CH$_2$CHCH$_2$* → CH$_2$CHCH* + H* on Rh(111)
functional: harmonic transition-state theory on optB88-vdW//rev-vdW-DF2
remark: the same calculation in rev-vdW-DF2 missed its lab check on barriers
log10 of the forward rate coefficient in s⁻¹ at 200 °C: 6.9
log10 of the forward rate coefficient in s⁻¹ at 300 °C: 7.9
log10 of the forward rate coefficient in s⁻¹ at 400 °C: 8.6
log10 k$_b$ (s⁻¹ per site, unit coverages) at 300 °C: 8.7

*MoOI$_2$ → *MoOI + *I on Mo(110) predosed with oxygen to 10.7 atoms nm⁻², 1.12 nm² cell
functional: harmonic transition-state theory on rev-vdW-DF2
remark: this method missed its lab check on clean surfaces' barriers; the layer rearranges into a higher form than its reference, and a lower one may exist; an adsorbed state may be short-lived; the layer has a lower arrangement that the search missed; the barrier may be too high, as the path starts above the reactants' lowest state; no saddle, and the path may rise further
log10 of the forward rate coefficient in s⁻¹ at 200 °C: -8.3
log10 of the forward rate coefficient in s⁻¹ at 300 °C: -4.7
log10 of the forward rate coefficient in s⁻¹ at 400 °C: -2.2

reaction Ru(Cp)* → Ru* + (Cp)* on Ru/Si-terminated CsCl-type RuSi(110)
functional: harmonic transition-state theory on RPBE//rev-vdW-DF2
log10 of the forward rate coefficient in s⁻¹ at 200 °C: -10.4
log10 of the forward rate coefficient in s⁻¹ at 300 °C: -6.4
log10 of the forward rate coefficient in s⁻¹ at 400 °C: -3.6
log10 k$_b$ (s⁻¹ per site, unit coverages) at 300 °C: 12.1

SiHCl$_2$* → SiHCl* + Cl* on Cu(111)
functional: harmonic transition-state theory on RPBE//rev-vdW-DF2
log10 of the forward rate coefficient in s⁻¹ at 200 °C: 8.4
log10 of the forward rate coefficient in s⁻¹ at 300 °C: 9.2
log10 of the forward rate coefficient in s⁻¹ at 400 °C: 9.8
log10 k$_b$ (s⁻¹ per site, unit coverages) at 300 °C: 10.4

c-[C(C(C)(CH))CHCHC(CH$_2$)CHCH]* → c-[C(C(C)$_2$)CHCHC(CH$_2$)CHCH]* + H* on Ru(0001)
functional: harmonic transition-state theory on r2SCAN+rVV10//rev-vdW-DF2
remark: the same calculation in rev-vdW-DF2 missed its lab check on barriers
log10 of the forward rate coefficient in s⁻¹ at 200 °C: 9.3
log10 of the forward rate coefficient in s⁻¹ at 300 °C: 10.0
log10 of the forward rate coefficient in s⁻¹ at 400 °C: 10.5
log10 k$_b$ (s⁻¹ per site, unit coverages) at 300 °C: 7.8

SiH$_2$SiH$_2$(ads) → 2 SiH$_2$(ads) on CoSi$_2$(111) with Si termination
functional: harmonic transition-state theory on optB88-vdW//rev-vdW-DF2
remark: the same calculation in rev-vdW-DF2 missed its lab check on barriers; a bond is so stretched that an adsorbate may be little more than its pieces; no saddle was found on the path
log10 of the forward rate coefficient in s⁻¹ at 200 °C: 13.0
log10 of the forward rate coefficient in s⁻¹ at 300 °C: 13.1
log10 of the forward rate coefficient in s⁻¹ at 400 °C: 13.1

HCOOH* → CHOH* + O* on Ir(211)
functional: harmonic transition-state theory on optB88-vdW//rev-vdW-DF2
remark: the same calculation in rev-vdW-DF2 missed its lab check on barriers
log10 of the forward rate coefficient in s⁻¹ at 200 °C: 5.0
log10 of the forward rate coefficient in s⁻¹ at 300 °C: 6.2
log10 of the forward rate coefficient in s⁻¹ at 400 °C: 7.0
log10 k$_b$ (s⁻¹ per site, unit coverages) at 300 °C: 1.5
log10 of the reactive uptake coefficient per gas-surface collision at T = 300 °C: -0.8

Langmuir–Hinshelwood step Si$_3$H$_8$* + Cl* → SiH$_3$SiH$_2$SiH$_2$* + HCl* on the Ni-terminated (100) face of δ-Ni$_2$Si (lattice parameters b < a < c)
functional: harmonic transition-state theory on rev-vdW-DF2
remark: this method missed its lab check on barriers; an adsorbate has partly split; only an estimate, as no saddle converged
log10 of the forward rate constant in s⁻¹ at 200 °C, per site at unit coverages: -0.1
log10 of the forward rate constant in s⁻¹ at 300 °C, per site at unit coverages: 2.2
log10 of the forward rate constant in s⁻¹ at 400 °C, per site at unit coverages: 3.9
log10 k$_b$ (s⁻¹ per site, unit coverages) at 300 °C: 4.9

surface reaction HCO_ads → CO_ads + H_ads on C54-type TiSi$_2$(131) terminated by both Si and Ti atoms (axis convention a < b < c)
functional: harmonic transition-state theory on optB88-vdW//rev-vdW-DF2
remark: the same calculation in rev-vdW-DF2 missed its lab check on barriers
log10 of the forward rate coefficient in s⁻¹ at 200 °C: 7.1
log10 of the forward rate coefficient in s⁻¹ at 300 °C: 8.2
log10 of the forward rate coefficient in s⁻¹ at 400 °C: 9.0
log10 k$_b$ (s⁻¹ per site, unit coverages) at 300 °C: 9.3

reaction TiI* → Ti* + I* on Si-terminated TiSi(210) (axes b < c < a)
functional: harmonic transition-state theory on r2SCAN+rVV10//rev-vdW-DF2
remark: the same calculation in rev-vdW-DF2 missed its lab check on barriers
log10 of the forward rate coefficient in s⁻¹ at 200 °C: 0.7
log10 of the forward rate coefficient in s⁻¹ at 300 °C: 2.8
log10 of the forward rate coefficient in s⁻¹ at 400 °C: 4.2
log10 k$_b$ (s⁻¹ per site, unit coverages) at 300 °C: 12.9

the reaction WCl5* + Zn* → WCl4* + ZnCl* on W(110)
functional: harmonic transition-state theory on optB88-vdW//rev-vdW-DF2
remark: the same calculation in rev-vdW-DF2 missed its lab check on barriers; only an estimate, as no saddle converged
log10 of the forward rate constant in s⁻¹ at 200 °C, per site at unit coverages: 12.1
log10 of the forward rate constant in s⁻¹ at 300 °C, per site at unit coverages: 12.1
log10 of the forward rate constant in s⁻¹ at 400 °C, per site at unit coverages: 12.2
log10 k$_b$ (s⁻¹ per site, unit coverages) at 300 °C: 8.6

reaction Rh(Me-amd)(CO)* → Rh(CO)* + Me-amd* on Al/Rh-terminated RhAl(110), Me-amd: N,N'-dimethylacetamidinate
functional: harmonic transition-state theory on r2SCAN+rVV10//rev-vdW-DF2
remark: the same calculation in rev-vdW-DF2 missed its lab check on barriers
log10 of the forward rate coefficient in s⁻¹ at 200 °C: 10.1
log10 of the forward rate coefficient in s⁻¹ at 300 °C: 10.9
log10 of the forward rate coefficient in s⁻¹ at 400 °C: 11.4
log10 k$_b$ (s⁻¹ per site, unit coverages) at 300 °C: 13.1

reaction Mo((CH3)3CNH)((CH3)3CN)(NH2)* → Mo((CH3)3CNH2)((CH3)3CN)(NH)* on Mo/N-terminated β-Mo2N(001)
functional: harmonic transition-state theory on RPBE//rev-vdW-DF2
remark: the program warned about an electronic state
log10 of the forward rate coefficient in s⁻¹ at 200 °C: 4.6
log10 of the forward rate coefficient in s⁻¹ at 300 °C: 6.3
log10 of the forward rate coefficient in s⁻¹ at 400 °C: 7.5

the reaction Ni(tmeda)* → Ni* + tmeda* on Ni(111), tmeda: tetramethylethylenediamine
functional: harmonic transition-state theory on rev-vdW-DF2
remark: this method missed its lab check on barriers; DFT didn't follow the whole path
log10 of the forward rate coefficient in s⁻¹ at 200 °C: -3.5
log10 of the forward rate coefficient in s⁻¹ at 300 °C: -0.7
log10 of the forward rate coefficient in s⁻¹ at 400 °C: 1.4
log10 k$_b$ (s⁻¹ per site, unit coverages) at 300 °C: 8.6

the reaction CH3OH* → CH3* + OH* on Al/Co-terminated CoAl(110)
functional: harmonic transition-state theory on RPBE//rev-vdW-DF2
remark: the program warned about an electronic state
log10 of the forward rate coefficient in s⁻¹ at 200 °C: 0.8
log10 of the forward rate coefficient in s⁻¹ at 300 °C: 2.9
log10 of the forward rate coefficient in s⁻¹ at 400 °C: 4.5
log10 k$_b$ (s⁻¹ per site, unit coverages) at 300 °C: -3.7
log10 of the reactive uptake coefficient per gas-surface collision at T = 300 °C: -12.2

Si$_3$H$_8$(a) + I(a) → SiH$_3$SiH$_2$SiH$_2$(a) + HI(a) on tetragonal MoSi$_2$(112) (Si-terminated)
functional: harmonic transition-state theory on RPBE//rev-vdW-DF2
log10 of the forward rate constant in s⁻¹ at 200 °C, per site at unit coverages: -0.6
log10 of the forward rate constant in s⁻¹ at 300 °C, per site at unit coverages: 1.6
log10 of the forward rate constant in s⁻¹ at 400 °C, per site at unit coverages: 3.2
log10 k$_b$ (s⁻¹ per site, unit coverages) at 300 °C: 7.4

hydrogen transfer from adsorbed CHC to the Si-terminated HfSi(210) surface (b < c < a setting) to form adsorbed C2
functional: harmonic transition-state theory on rev-vdW-DF2
remark: this method missed its lab check on barriers
log10 of the forward rate coefficient in s⁻¹ at 200 °C: 3.7
log10 of the forward rate coefficient in s⁻¹ at 300 °C: 5.4
log10 of the forward rate coefficient in s⁻¹ at 400 °C: 6.6
log10 k$_b$ (s⁻¹ per site, unit coverages) at 300 °C: 6.3

reaction Ni(CH2CHCH2)(Cp)* → Ni(CH2CHCH)(Cp)* + H* on Al/Ni-terminated NiAl(110) precovered with 2.1 CH2CHCH2 per nm², 0.94 nm² cell
functional: harmonic transition-state theory on rev-vdW-DF2
remark: this method missed its lab check on clean surfaces' barriers; may be too fast, as any rise to the separated fragments isn't counted
log10 of the forward rate coefficient in s⁻¹ at 200 °C: 0.4
log10 of the forward rate coefficient in s⁻¹ at 300 °C: 2.6
log10 of the forward rate coefficient in s⁻¹ at 400 °C: 4.1
log10 of the reactive sticking probability at 300 °C, assuming no blocking by the layer: -8.9

surface reaction SiF$_3$* → SiF$_2$* + F* on the Si-terminated IrSi(011) surface (axes b < a < c)
functional: harmonic transition-state theory on rev-vdW-DF2
remark: this method missed its lab check on barriers
log10 of the forward rate coefficient in s⁻¹ at 200 °C: 10.4
log10 of the forward rate coefficient in s⁻¹ at 300 °C: 10.7
log10 of the forward rate coefficient in s⁻¹ at 400 °C: 10.9
log10 k$_b$ (s⁻¹ per site, unit coverages) at 300 °C: 6.7

decomposition of adsorbed TiH(NH) to adsorbed TiH and adsorbed NH on N/Ti-terminated TiN(100)
functional: harmonic transition-state theory on rev-vdW-DF2
remark: this method missed its lab check on barriers
log10 of the forward rate coefficient in s⁻¹ at 200 °C: -14.1
log10 of the forward rate coefficient in s⁻¹ at 300 °C: -9.5
log10 of the forward rate coefficient in s⁻¹ at 400 °C: -6.2
log10 k$_b$ (s⁻¹ per site, unit coverages) at 300 °C: 11.1

reaction H$_2$* + Cl* → HCl* + H* on Al-terminated Al$_3$Ti(110)
functional: harmonic transition-state theory on optB88-vdW//rev-vdW-DF2
remark: the same calculation in rev-vdW-DF2 missed its lab check on barriers; DFT didn't follow the whole path
log10 of the forward rate constant in s⁻¹ at 200 °C, per site at unit coverages: -4.1
log10 of the forward rate constant in s⁻¹ at 300 °C, per site at unit coverages: -1.8
log10 of the forward rate constant in s⁻¹ at 400 °C, per site at unit coverages: -0.1
log10 k$_b$ (s⁻¹ per site, unit coverages) at 300 °C: 10.3

decomposition of adsorbed SiH$_2$N(C(CH$_3$)(NCH$_3$))(CH$_3$) to adsorbed SiHN(C(CH$_3$)(NCH$_3$))(CH$_3$) and adsorbed H over the Co/Si-terminated (100) surface of CoSi
functional: harmonic transition-state theory on optB88-vdW//rev-vdW-DF2
remark: the same calculation in rev-vdW-DF2 missed its lab check on barriers
log10 of the forward rate coefficient in s⁻¹ at 200 °C: 8.3
log10 of the forward rate coefficient in s⁻¹ at 300 °C: 9.2
log10 of the forward rate coefficient in s⁻¹ at 400 °C: 9.9
log10 k$_b$ (s⁻¹ per site, unit coverages) at 300 °C: 13.1

TiBr$_4$(ads) → TiBr$_3$(ads) + Br(ads) on Al-terminated γ-TiAl(110)
functional: harmonic transition-state theory on RPBE//rev-vdW-DF2
log10 of the forward rate coefficient in s⁻¹ at 200 °C: 9.9
log10 of the forward rate coefficient in s⁻¹ at 300 °C: 10.5
log10 of the forward rate coefficient in s⁻¹ at 400 °C: 10.9
log10 of the reactive uptake coefficient per gas-surface collision at T = 300 °C: 0.0

surface reaction AlClI_ads → AlI_ads + Cl_ads on Al$_3$Sc(111), Al/Sc termination
functional: harmonic transition-state theory on RPBE//rev-vdW-DF2
log10 of the forward rate coefficient in s⁻¹ at 200 °C: 10.7
log10 of the forward rate coefficient in s⁻¹ at 300 °C: 11.0
log10 of the forward rate coefficient in s⁻¹ at 400 °C: 11.3
log10 k$_b$ (s⁻¹ per site, unit coverages) at 300 °C: 10.4